{"compound": "a (11-24) grain boundary in Ru", "method": "LDA (CP2K, unrelaxed, basis: double-ζ polarised, grid ry: 600, mesh ang: 28, reach ang: 12, transmission mesh ang: 130)", "specific resistance [fΩ m²]": 0.775}
{"compound": "(20-21) boundary between ruthenium grains with interstitial carbon impurities in cavities 1 and 2", "method": "LDA (CP2K, on a learned potential's structure)", "specific resistance [fΩ m²]": 0.838}
{"compound": "O-decorated Ru (10-13) grain boundary (interstitial site 1 + tight substitutional site)", "method": "LDA (SIESTA, on a learned potential's structure, single-ζ)", "specific resistance [fΩ m²]": 0.609}
{"compound": "a Σ27(115) grain boundary in Cu", "method": "r2SCAN (our DFT code, on a learned potential's structure, mesh ang: 28, transmission mesh ang: 130)", "specific resistance [fΩ m²]": 0.083}
{"compound": "Σ17(410) molybdenum grain boundary with carbon in interstice 1 and sulfur replacing the host atom at the compact site", "method": "LDA (CP2K, on a learned potential's structure)", "specific resistance [fΩ m²]": 1.001}
{"compound": "a Σ11(113) grain boundary in Cu with O in hole 1", "method": "r2SCAN (our DFT code, on a learned potential's structure, mesh ang: 28, transmission mesh ang: 130)", "specific resistance [fΩ m²]": 1.706}
{"compound": "Σ27(115) CSL boundary in copper with an interstitial S atom in void 1", "method": "LDA (CP2K, on a learned potential's structure, grid ry: 600, mesh ang: 28, transmission mesh ang: 130)", "specific resistance [fΩ m²]": 0.608}
{"compound": "Σ5(310) grain boundary in Mo with O at interstitial site 3, substitutional C at the loose site and substitutional O at the tight site", "method": "r2SCAN (CP2K, on a learned potential's structure, mesh ang: 28, transmission mesh ang: 130)", "specific resistance [fΩ m²]": 2.373}
{"compound": "(20-21) grain boundary in ruthenium where O occupies void 1, C replaces the host atom at the spacious site and S replaces the one at the compressed site", "method": "r2SCAN (our DFT code, on a learned potential's structure)", "specific resistance [fΩ m²]": 1.021}
{"compound": "carbon-decorated Σ5(310) grain boundary of molybdenum (solute in interstice 1, 2-fold supercell)", "method": "r2SCAN (CP2K, on a learned potential's structure, mesh ang: 28, transmission mesh ang: 130)", "specific resistance [fΩ m²]": 0.975}
{"compound": "(20-21) boundary between ruthenium grains with O inserted in cavity 1 and C in cavity 2", "method": "r2SCAN (our DFT code, on a learned potential's structure)", "specific resistance [fΩ m²]": 0.774}
{"compound": "a Σ3(111) grain boundary in Cu with C in hole 1, in a 3-fold cell", "method": "LDA (SIESTA, on a learned potential's structure, basis: double-ζ polarised, mesh ang: 28, reach ang: 12, transmission mesh ang: 130)", "specific resistance [fΩ m²]": 0.485}
{"compound": "a Σ3(112) grain boundary in Ir with O in hole 1", "method": "r2SCAN (our DFT code, on a learned potential's structure)", "specific resistance [fΩ m²]": 0.652}
{"compound": "a Σ9(114) grain boundary in Mo with S in hole 2", "method": "r2SCAN (CP2K, on a learned potential's structure, mesh ang: 28, transmission mesh ang: 130)", "specific resistance [fΩ m²]": 1.109}